Q: What does r2SCAN give for a defect pair of a Hf-for-Al substitution and a Si-for-Al substitution (Hf_Al–Si_Al) in θ-aluminum oxide (C2/m, No. 12) (energetically preferred configuration in each charge state) (remark: not checked against measurements)?
A: The P_min (q = -2, EF at VBM), lowest principal value of the elastic dipole tensor Pij (P > 0 for expansion) is 14.3 eV, the intermediate principal value of the force dipole tensor (elastic dipole, positive for dilation of the crystal) in the -2 charge state, EF at the valence band top is 16.8 eV and the largest principal value of the elastic dipole tensor in charge state -2 with the Fermi level at the VBM (positive for lattice expansion) is 32.2 eV.

Q: What does binary-encounter-Bethe (BEB) theory on G0W0 levels//ωB97X-D3(BJ) give for gaseous AlEt2Cl (name: chlorodiethylaluminium) (remark: not checked against measurements)?
A: The electron-impact TICS at 70 eV is 18.9 Å², the electron-impact TICS at 100 eV is 18.0 Å², the electron-impact TICS at 200 eV is 13.9 Å², the electron-impact TICS at 500 eV is 7.92 Å² and the electron-impact TICS at 1000 eV is 4.74 Å².

Q: What does PBEsol on HSE06 geometries give for a defect pair of a Ge-for-Zr substitution and an O vacancy (Ge_Zr–V_O) in m-zirconium dioxide (charge +1, spin 1/2, on the O site with 3 Zr at a mean 2.09 Å, about C1 symmetry, nucleus: Zr with 7 O at 2.06 to 2.28 Å, 3.72 Å from the atom with the most spin) (remark: this charge is never the stable one; the isotropic part is numerically unsure by about 3 MHz; the isotropic part lacks core polarization)?
A: The a_iso(⁹¹Zr) is -5.01 MHz.

Task: estimate the r2SCAN-D4/SMD//B3LYP-D4 result for the breaking of the Al-Sb bond in a cluster model of AlSb, AlCl2(H2O)-SbH2, on reaction with HBr in the aqueous phase (1 M pre-complexed etchant, +3 explicit H2O, direct reaction, no adduct formed) (remark: this method missed its lab check; includes the metal's uptake of water; the metal may hold too few waters).
Answer: G_rel of the reactant complex (RC) at 25 °C, with the infinitely separated reactants set to zero 7.5 kJ mol⁻¹, free energy of activation for step 1 (hydrogen transfer) relative to the separate reactants at 25 °C 34.3 kJ mol⁻¹, relative Gibbs free energy of the intermediate at 25 °C (bond not yet cleaved, nothing new on the metal centre apart from water, separated reactants = 0) -54.9 kJ mol⁻¹, Gibbs energy of TS II relative to the separated reactants, Al–Br bond formation and Al–Sb bond cleavage, 25 °C -0.6 kJ mol⁻¹ and Gibbs energy ΔG of the post-reactive complex relative to the reactants at infinite separation (25 °C) -63.6 kJ mol⁻¹

Q: What does HSE06 on r2SCAN+rVV10 geometries give for polar orthorhombic (Pca21) HfO2 with Gd on 6.25% of the cation sites and compensating vacancies on 1.56% of the O sites (epitaxial constraint: polar phase (001), biaxial strain 0%, orientation of lowest energy for this phase, 1 SQS, Hf30Gd2O63) (remark: not checked against measurements; 4f levels left out)?
A: The HOMO offset relative to the polar Pca2_1 film, with levels aligned at the anions is 0.00 eV and the CBM relative to the polar Pca21 film's CBM, anion-aligned is 0.00 eV.

Task: estimate the r2SCAN+rVV10 on rev-vdW-DF2 geometries result for an ordered monolayer of the carboxylic acid C7H6O2 (R-COOH → RCOO* + ½ H2, R = phenyl) on clean platinum (111) surface (grafting density 4.28 molecules/nm², 2 per simulation cell) (remark: not checked against measurements).
Answer: SAM formation energy per molecule vs the unfunctionalized surface and gas-phase precursor (negative if exothermic) -0.78 eV and surface work function prior to functionalisation 5.84 eV

Q: What does ωB97M-V/SMD//B3LYP-D4 with 12 explicit outer waters plus a DLPNO-CCSD(T) correction found without them give for the complexation equilibrium [Pt(C3H2O4)(H2O)2](aq) + C3H2O4²⁻(aq) ⇌ [Pt(C3H2O4)2]²⁻(aq) + 2 H2O (ligand, in any protonation state: malonate) (remark: the same calculation in ωB97M-V/SMD missed its lab check; the method's mean absolute error on like measurements is 2.3 log units)?
A: The log10 of the complex formation constant at 25 °C is 7.2.

Q: What does r2SCAN give for an extra C atom in amorphous Ta50C25N25 (in one cell, at the highest saddle of the easiest endless path, with nearby atoms N 1.92, Ta 2.10, Ta 2.16, Ta 2.18, Ta 2.33 Å away) (remark: a learned potential made the glass)?
A: The C Bader charge is -1.07 e, the C partial volume (approx.) is 2.6 Å^3 and the displacement of the most displaced host atom (Ta) is 1.03 angstrom.

Q: What does transition-state theory on r2SCAN+rVV10 give for the reaction O-H* + InBr3 → O-InBr2* + HBr (first ligand exchange) on hydroxylated bixbyite In2O3(111) surface with a bridging OH density of 3.4 nm⁻² (cell cross-section 1.78 nm² parallel to the surface) (remark: this method missed its lab check on barriers; the products lie above the transition state; the saddle may be that of another motion)?
A: The log10[k(100 °C)/s⁻¹], starting from the adsorbed state is -12.1, the log10[k(200 °C)/s⁻¹], starting from the adsorbed state is -6.6, the log10[k(300 °C)/s⁻¹], starting from the adsorbed state is -2.9 and the log10[k(400 °C)/s⁻¹], starting from the adsorbed state is -0.4.

Task: estimate the r2SCAN result for a Ga atom (neighbours O at 1.81, 1.83, 1.86 and 1.87 Å; nearest metal Zn at 3.13 Å; 6.2 Å from the defect) at an O vacancy holding one H (charge 0; as H on metal; the missing O was bonded to 2 Ga and 1 Zn; nearest metals Ga at 1.8 Å, Ga at 1.8 Å, Zn at 2.2 Å, Ga at 3.0 Å and Zn at 3.1 Å) in non-crystalline Ga-Zn oxide of metal composition Ga:Zn = 2:1 (remark: not checked against measurements; a learned potential made the glass; this method's Ga and In couplings were 30 to 70% too small in two measured radicals; the isotropic part lacks core polarization; this form is never the stable one in HSE06).
Answer: isotropic component of the ⁶⁹Ga hyperfine coupling tensor 47.7 MHz, principal value of A(⁶⁹Ga) with the smallest magnitude 46.0 MHz, ⁶⁹Ga hyperfine coupling Ayy (intermediate-magnitude principal value) 46.4 MHz and principal ⁶⁹Ga hyperfine coupling constant of largest magnitude 50.8 MHz

Task: estimate the rev-vdW-DF2 result for the reaction CHCHCHCHC* → CHCHC* + C2H2* on Si-terminated ZrSi2(021) (axes c < a < b).
Answer: transition-state C–C bond length for the bond being broken 1.97 angstrom, TS imaginary mode frequency with a frozen slab (absolute value) 343 cm-1, net atomic Bader charges summed over the adsorbate in the transition state -3.23 e and zero-point energy correction to the forward activation energy -0.08 eV

Task: estimate the r2SCAN-D4/SMD//B3LYP-D4 result for the aqueous oxidation of the Si-Si bond of Si(NH2)3-SiH3 (a cluster model of silicon-rich nitride) by peracetic acid (3 additional explicit water molecules, 1 M etchant, stepwise oxidation) (remark: this method missed its lab check).
Answer: Gibbs energy of activation at 25 °C taken as the largest increase from the reactants or any preceding minimum 31.3 kJ mol⁻¹ and log10 of the per-bond transition state theory rate in s⁻¹ at 25 °C in 1 M etchant 7.3

Q: What does PBEsol give for Nb3Al in amorphous form (generated by melt quenching) (remark: not fully relaxed; a learned potential made the glass)?
A: The minimum Al–Al nearest-neighbour separation is 2.52 angstrom, the minimum Al–Nb interatomic distance is 2.55 angstrom and the minimum Nb–Nb nearest-neighbour separation is 2.44 angstrom.

Q: What does rev-vdW-DF2 give for a bilayer of PtSSe (S-Pt-Se from the bottom) on ZrS2 midway between AbC AbC and AbC BcA stacking (sites lettered from the bottom, anions in capitals, strained to a common lattice) (remark: not checked against measurements)?
A: The electrostatic potential difference (vacuum above minus vacuum below) is 692.4 mV.

Q: What does r2SCAN give for a defect pair of a C-for-O substitution and an O vacancy (C_O–V_O) in beta-gallium(III) oxide (3-fold Ga-coordinated O site (mean distance 1.91 Å) and 4-fold Ga-coordinated O site (mean distance 2.01 Å), total magnetic moment 0 μB for q = 0 and 1 μB for q = -1) (remark: one charge is never the lowest (negative U); this method missed its lab check)?
A: The (0/1-) CTL above the VBM is 2.89 eV and the (0/1-) CTL below the CBM is 0.13 eV.

Task: estimate the r2SCAN result for Cl on the Mo site at the tetragonal MoSi2(110)/TiN(001) coincidence interface (solute on the most open Mo site, one per 1.06 nm², 6:12 cell match, 1.7° rotation, TiN strain 2.7% and -3.8%) (remark: not checked against measurements; an idealized interface, with no sites tried inside the TiN; the solute relaxes over 1 Å off that site).
Answer: segregation energy relative to a substitutional site in bulk MoSi2 (negative = favorable segregation) -4.69 eV